1. silicon dangling bond with two Si neighbors and one O neighbor, near the interface between Si(001) and SiO2, 1.2 Å into the Si from interface 1, total charge 0, reaction: Si• + HF → Si-F + H: r2SCAN (remark: one path at one site in one model; the released atom ends up bonded, not free; more than one step, with one saddle converged; not checked against measurements) forward reaction barrier 0.87 eV, reverse activation energy 1.94 eV
2. a C dangling bond (backed by three C, a C on a Si site of the top layer) near the interface of SiO2 on the polar faces of 4H-SiC (model 4), 0.9 Å into the 4H-SiC from interface 1, the Si face, (0001), of 4H-SiC against SiO2, total charge 0, reaction: C• + HF → C-F + H: r2SCAN+rVV10 (remark: one path at one site in one model; not checked against measurements) forward reaction barrier 2.44 eV, reverse activation energy 0.77 eV, reaction energy (negative = exothermic) 1.67 eV
3. a Si dangling bond (backed by three Si) near the interface of HfSiO4 on Si(001), 0.6 Å into the Si from interface 1, the upper (001) face of Si against HfSiO4, total charge 0, reaction: Si• + H2O → Si-OH + H: HSE06 (remark: one path at one site in one model; the released atom ends up bonded, not free; an end point may not be fully relaxed; more than one step, with one saddle converged; the path dips below its start; the reactants have a lower arrangement; not checked against measurements) forward reaction barrier 0.73 eV
4. regular O site near the interface between amorphous InGaZnO4 and amorphous SiO2 on top of it, 6.3 Å into the amorphous InGaZnO4 from interface 2, total charge +1, reaction: O-H → H on another O, sought towards the channel's middle: HISS (remark: one path at one site in one model; not checked against measurements) forward reaction barrier 0.10 eV, reverse activation energy 0.08 eV, reaction energy (negative = exothermic) 0.02 eV